Calculated properties

According to HSE, the (100) surface of Co2PtNi3Al6 [P2/m] (12.2 Å film) has a net moment of 0.2 μB per atom. At the optB88-vdW level, K₃AgF₄ [P6₃/mmc, hexagonal] (remark: doubtful: it includes the strain energy of another functional's geometry) shows an energy of mixing from AgF and KF in the P63/mmc structure of 14.27 meV/atom. According to N12, neutral V(Rh) (next to 10 Pt and 2 Rh) in Rh₃Pt₅ [I4/mmm, tetragonal] (simulation box of 32 atoms) has a density of states within about 0.4 eV of the Fermi level of 1.644 states/eV per atom. At the r²SCAN level, Pd₅AuIn₂ [I4/mmm, tetragonal] shows a lattice constant a of 5.799 Å and a lattice constant c of 7.799 Å. According to SOGGA, TaNbP₂ [Pc, monoclinic] has an energy of formation of -1.1 eV per atom. According to PBEsol+DMFT, orthorhombic BiCrO₃ (remark: not the ground state) has a largest lasting moment of a d shell in the paramagnet of 2.901 μB and a largest instantaneous moment of a d shell of 3.042 μB. At the HSEsol level, Y2Pd4Ga3Ge [P-4m2] shows a density of states within about 0.4 eV of the Fermi level of 0.390 states/eV per atom. At the HSE06+D3(BJ) level, BiSb₃S₂Se₄ [Pm, monoclinic] shows a volume of 25 Å³ per atom. According to HSE, CsBr3 [Pnma] has a calculated smallest direct gap of 3.574 eV. At the BEEF-vdW level, a (0001) slab of Ti₆Bi₂N (film thickness ~14 Å, plane indexed on the ordered lattice) shows a work function of 4.1 eV. According to GGA-PBEsol, the (10-10) surface of Pd2Au3CuSn6 [P-3m1] (7.2 Å film) has a work function of 4.2 eV. At the HSE level, Nb3V2W3 [Cmmm] shows a volume of 16 Å³ per atom. At the BEEF-vdW level, Zr₃Mn₈Ga [P3m1, trigonal] shows a density of states within about 0.4 eV of the Fermi level of 1.208 states/eV per atom, a spin polarisation near the Fermi level of 7.34 % and a largest spin moment on one atom of 1.105 μB. According to GGA-PBEsol, the (101) surface plane of MnFeAl₄ [P4/mmm, tetragonal] (d_slab = 5.6 Å) (remark: doubtful) has a density of states within about 0.2 eV of the Fermi level of 0.759 states/eV per atom, a spin polarisation near the Fermi level of 10.05 % and a largest spin moment on one atom of 2.836 μB. At the SG4 level, the (10-11) surface of Cu2Sb3 [R-3c] (14.0 Å film) shows a work function of 4.4 eV. At the r2SCANh level, As₂Se₅ [Fdd2, orthorhombic] shows a calculated widest gap near the Fermi level of 2.680 eV and a calculated gap between filled and empty levels of 2.680 eV.